With r²SCAN, we obtain for HfTa2C3 (space group P-3m1) a density of 13.84 g/cm³, an energy above competing phases of -2 meV/atom and a states at Fermi level of 0.24 per eV per atom. Calculations on gallium metaphosphate (space group Cc) with r²SCAN yield a density of 3.26 g/cm³, an energy above competing phases of 8 meV/atom and a cohesive energy of 5.25 eV/atom. Calculations on Cu2Sb2Y (space group Cmcm) with r²SCAN+rVV10 yield a density of 7.52 g/cm³, an energy above competing phases of 36 meV/atom, a cohesive energy of 4.18 eV/atom and a states at Fermi level of 0.23 per eV per atom. With r²SCAN, we obtain for Fe2Ge3 (space group R-3c) a density of 7.04 g/cm³, an energy above competing phases of 243 meV/atom, a cohesive energy of 3.99 eV/atom and a states at Fermi level of 0.70 per eV per atom. With r²SCAN, we obtain for Pt2CuIn (space group P4/mmm) a density of 15.32 g/cm³, an energy above competing phases of 9 meV/atom, a cohesive energy of 4.83 eV/atom and a states at Fermi level of 0.27 per eV per atom. With r²SCAN, we obtain for beta-tungsten silicide a density of 9.96 g/cm³, an energy above competing phases of 72 meV/atom and a cohesive energy of 6.01 eV/atom. Measurements on it find a density of 10.12 g/cm³ (CrSi2 type (C40), X-ray density). With r²SCAN, we obtain for As2Mo2O12Sr (space group P2_1/c) a density of 4.33 g/cm³, an energy above competing phases of 23 meV/atom and a cohesive energy of 5.09 eV/atom. With r²SCAN, we obtain for IPZn2 (space group I-42d) a density of 4.66 g/cm³, an energy above competing phases of -12 meV/atom and a cohesive energy of 2.35 eV/atom.